## HfZrN2 (I41/amd, tetragonal)
PBE results
remark: doubtful: it includes the strain energy of another functional's geometry
formation energy per atom: -1.8 eV/atom

## (110) NaIn surface (Pm-3m, cubic), 13.4 Å slab
PBE results
calculated E_gap: 0.0 eV

## FeCoAs2 (Pmn21)
MACE-MPA-0 (machine-learned potential) results
bulk modulus K: 147 GPa

## rock-salt KCl (Fm-3m)
PBE results
calculated E_gap: 5.0 eV
observed: band gap 8.4 eV (direct)

## InScN2 (Pmmn)
LDA results
bulk modulus K: 208 GPa

## TaTi2Si3C6 (P3m1)
LDA results
remark: doubtful
density of electronic states g(E) within roughly 0.4 eV on either side of the Fermi level: 0.184 states/eV per atom

## TiSi (Cmmm, orthorhombic), Hf dopant on a Ti site (Hf(Ti)), dopant: Hf, 25%
LDA results
density of electronic states g(E) within roughly 0.4 eV on either side of the Fermi level: 0.600 states/eV per atom

## (11-20) MgCdS2 surface (P3m1, trigonal), 6.2 Å slab
HSE06 results
calculated E_gap: 3.6 eV

## TaWN2 (Cm, monoclinic)
PBEsol results
formation energy per atom: -0.5 eV/atom

## WMoN2 (P3m1, trigonal)
MACE-MPA-0 (machine-learned potential) results
lowest Γ-point phonon frequency excluding acoustic modes (imaginary reported as negative): 82.77 cm^-1

## YTaO4 (P21), (100) surface, 5.1 Å film
PBE results
calculated E_gap: 3.0 eV
observed: bulk YTaO4 (phase not stated): optical gap 5.1 eV (absorbance spectrum)

## Hf2ZrS6 (C2/m)
PBE+D3(BJ) results
unit-cell edge length a: 13.08 Å
unit-cell parameter b: 3.610 Å
lattice parameter c: 8.488 Å
theoretical density: 5.471 g/cm^3
average nearest-neighbor distance ⟨d_NN⟩: 2.537 Å
∠(a, c) of the conventional cell: 104.0 deg

## C38-type MnAlGe
PBEsol results
formation energy per atom: -0.2 eV/atom

## (100) HfTiO4 surface (I-4m2, tetragonal), 7.8 Å slab
HSE03 results
E_vac − E_VBM: 7.7 eV

## (11-20) In2Ga2AlP5 surface (R3m, rhombohedral), 7.9 Å slab
r2SCAN results
calculated E_gap: 1.6 eV

## HgZnSSe (R3m, rhombohedral), neutral Hg monovacancy (V(Hg)), 28-atom supercell, referenced to the pure elements
PBEsol results
ΔE_f: 2.5 eV

## RhCo (R-3m), (10-10) surface, 3.8 Å film
PBE results
density of electronic states g(E) within roughly 0.2 eV on either side of the Fermi level: 1.615 states/eV per atom
spin polarization near the Fermi level: -45.16 %
maximum spin magnetic moment on a single atom: 2.039 Bohr magnetons

## TiRuGe, slab cut parallel to the (001) plane, roughly 12 angstroms thick, using the ordered phase's crystallographic axes, outermost titanium atoms replaced by silicon
PBE results
work function φ: 5.0 eV

## Zn4Se2STe (Pm)
PET-MAD-S 1.6 (machine-learned potential) results
bulk modulus K: 59 GPa

## ZrMo2 (I41/amd, tetragonal), -0.8% biaxial strain in the (001) plane
PBEsol+SOC results
density of electronic states g(E) within roughly 0.4 eV on either side of the Fermi level: 0.633 states/eV per atom

## (001) KF surface (Fm-3m, cubic), 8.1 Å slab
PBEsol results
surface energy σ: 0.3 J/m²

## (001) PtSnS surface (P213, cubic), 12.2 Å slab
PBEsol results
average nearest-neighbor distance ⟨d_NN⟩: 2.440 Å
slab thickness between the outermost nuclei: 10.47 Å
minimum distance between any two atoms: 2.346 Å

## (11-20) rhombohedral LiNbO3 surface (R3c, rhombohedral), 7.8 Å slab
PBE results
E_vac − E_VBM: 7.2 eV

## MgI2, Te substituting for I in a sheet, 1 in 24
HSE06 results
calculated max. energy gap near E_F: 3.132 eV
calculated energy separation between the highest filled and lowest empty states: 0.857 eV
total magnetic moment per cell: 1 Bohr magnetons
maximum spin magnetic moment on a single atom: 0.410 Bohr magnetons